Simulation summary

Within r2SCAN, IrY2Zn16 (No. 160) is found to have a density of states at the Fermi level with spin-orbit coupling of 0.39 per eV per atom and a cohesive energy with SOC of 2.31 eV atom⁻¹.

Within r2SCAN, AuS6Ti3 (No. 148) is found to have a density of states at the Fermi level with spin-orbit coupling of 0.35 per eV per atom.

Within r2SCAN, FrO8Ru2 (No. 166) is found to have a density of states at the Fermi level with spin-orbit coupling of 0.66 per eV per atom.

Within r2SCAN, Co4PdTa (No. 216) is found to have a density of states at the Fermi level with spin-orbit coupling of 1.03 per eV per atom.

Within r2SCAN+rVV10, Sb2SeSn3 (No. 14) is found to have a density of states at the Fermi level with spin-orbit coupling of 0.44 per eV per atom.

Within r2SCAN, B3BaPt6 (No. 1) is found to have a density of states at the Fermi level with spin-orbit coupling of 0.27 per eV per atom.

Within r2SCAN, Pd6BiTe (P4/mmm) is found to have a density of states at the Fermi level with spin-orbit coupling of 0.86 per eV per atom.

Ni3Pt3Ga2 (Pmmm) was studied in r2SCAN, where its density of states at the Fermi level with spin-orbit coupling equals 0.47 per eV per atom.

Within r2SCAN, BaInO6Te (No. 149) is found to have a density of states at the Fermi level with spin-orbit coupling of 0.68 per eV per atom.

Within r2SCAN, W2RuIr5 (Amm2) is found to have a density of states at the Fermi level with spin-orbit coupling of 0.44 per eV per atom and a cohesive energy with SOC of 7.02 eV atom⁻¹.

Within r2SCAN, Li2PaS4Ti (No. 10) is found to have a density of states at the Fermi level with spin-orbit coupling of 0.04 per eV per atom.

Within r2SCAN+U+rVV10, TlAg2MnBr6 (R3) is found to have a density of states at the Fermi level with spin-orbit coupling of 0.50 per eV per atom.